DFT results

At the PBEsol level, a neutral O vacancy in LaCu2O4 [I41/a] (28-atom cell, from the pure elements) (remark: doubtful) shows a formation enthalpy of 2.15 eV. At the PBEsol level, V_S⁰ (site 1 of 3) in a sheet of ordered PtS₁.₅Se₀.₅ (36-atom simulation cell, with respect to the elemental phases) shows a formation enthalpy of 2.03 eV. According to PBEsol, V_Nb⁰ in TiNbCo₄ [C2/m] (36-atom simulation cell, with respect to the elemental phases) has a formation enthalpy of 2.55 eV. According to PET-OMat-S (machine-learned potential), V_Sn⁰ (10-fold site) in Yb₅Sn₃ [I4/mcm] (32-atom cell, Sn-rich growth conditions) (remark: doubtful: it relaxed to a cell whose proportions differ from the given one's by over 8%) has a formation enthalpy of 3.65 eV. At the PBEsol level, Oᵢ⁰ in RuNi₃Si₄ [R3] (32-atom simulation cell, with respect to the elemental phases) (remark: doubtful: this method may have relaxed the cell to another structure than the given one) shows a formation enthalpy of -0.32 eV. According to r2SCAN, V_As⁰ (site 3 of 3) in InGa₅As₃Sb₃ [Pmm2] (24-atom simulation cell, with respect to the elemental phases) has a formation enthalpy of 3.27 eV. According to r2SCAN, V_O⁰ (site 1 of 2) in Ba₃Fe₂O₅Te [P4/mmm] (33-atom simulation cell, with respect to the elemental phases) (remark: not the ground state) has a formation enthalpy of 3.26 eV. At the LDA level, a neutral In vacancy (site 3 of 3) in In5As2Sb3 [C2/m] (30-atom cell, from the pure elements) (remark: doubtful: it includes the strain energy of another functional's geometry) shows a formation enthalpy of 0.83 eV.